Simulation summary

trigonal Ba7AgGa5Se15 (No. 159) by r2SCAN+rVV10 => electrons per atom (filled shells, Ga 4p) 1.8, electrons per atom (filled shells, Se 4p) 4.9, band centre from the valence band top (filled shells, Se 4p) -1.73 eV
RbTeF5 (Pnma) by r²SCAN => electrons per atom (filled shells, F 2p) 5.6, band centre from the valence band top (filled shells, F 2p) -2.94 eV
cubic YScNiPt (No. 216) by r²SCAN => electrons per atom (filled shells, Pt 5d) 9.0, band centre from the Fermi level (filled shells, Pt 5d) -3.91 eV
Se2Br2 (P21/c) by r2SCAN+rVV10 => electrons per atom (filled shells, Se 4p) 3.9, band centre from the valence band top (filled shells, Se 4p) -2.99 eV, electrons per atom (filled shells, Br 4p) 5.2, band centre from the valence band top (filled shells, Br 4p) -2.41 eV
orthorhombic Ca3RhAs2 (No. 62) by r²SCAN => electrons per atom (filled shells, Rh 4d) 8.8, band centre from the Fermi level (filled shells, Rh 4d) -2.04 eV, electrons per atom (filled shells, As 4s) 1.7, band centre from the Fermi level (filled shells, As 4s) -10.65 eV, electrons per atom (filled shells, As 4p) 4.6, band centre from the Fermi level (filled shells, As 4p) -2.56 eV
Zr2FePdSb2 (I-42d) by r²SCAN => electrons per atom (filled shells, Zr 4d) 3.1, band centre from the valence band top (filled shells, Zr 4d) -2.13 eV, electrons per atom (filled shells, Fe 3d) 7.1, band centre from the valence band top (filled shells, Fe 3d) -0.99 eV, electrons per atom (filled shells, Pd 4d) 9.2, band centre from the valence band top (filled shells, Pd 4d) -4.16 eV
monoclinic Sc2V4Cu3C3 (No. 15) by r²SCAN => electrons per atom (filled shells, C 2p) 3.3, band centre from the Fermi level (filled shells, C 2p) -3.97 eV
rhombohedral K2SrCr2O8 (No. 166) by r²SCAN => electrons per atom (filled shells, K 3p) 6.0, band centre from the valence band top (filled shells, K 3p) -10.81 eV, electrons per atom (filled shells, Cr 3d) 3.9, band centre from the valence band top (filled shells, Cr 3d) -3.44 eV, electrons per atom (filled shells, O 2p) 4.8, band centre from the valence band top (filled shells, O 2p) -1.82 eV
triclinic Gd(NO3)3·6H2O (No. 2) by r2SCAN+rVV10 => electrons per atom (filled shells, N 2p) 1.8, band centre from the valence band top (filled shells, N 2p) -7.61 eV, electrons per atom (filled shells, H 1s) 0.4, band centre from the valence band top (filled shells, H 1s) -6.63 eV, electrons per atom (filled shells, Gd 5d) 1.1, band centre from the valence band top (filled shells, Gd 5d) -3.61 eV
La8CuIn2 (C2/m) by r²SCAN => electrons per atom (filled shells, La 5d) 2.3, band centre from the Fermi level (filled shells, La 5d) -1.24 eV, electrons per atom (filled shells, La 4f) 0.1, band centre from the Fermi level (filled shells, La 4f) -0.85 eV, electrons per atom (filled shells, Cu 3d) 9.6, band centre from the Fermi level (filled shells, Cu 3d) -3.28 eV
BaLa2Mn2O7 (I4/mmm) by r2SCAN+U => electrons per atom (filled shells, Mn 3d) 4.9, band centre from the Fermi level (filled shells, Mn 3d) -4.42 eV, electrons per atom (filled shells, O 2p) 5.0, band centre from the Fermi level (filled shells, O 2p) -3.86 eV
monoclinic Rb2OsBr4F2 (No. 12) by r2SCAN+rVV10 => electrons per atom (filled shells, Rb 4p) 6.0, band centre from the valence band top (filled shells, Rb 4p) -10.24 eV, electrons per atom (filled shells, Os 5d) 5.9, band centre from the valence band top (filled shells, Os 5d) -3.37 eV, electrons per atom (filled shells, Br 4p) 5.4, band centre from the valence band top (filled shells, Br 4p) -2.69 eV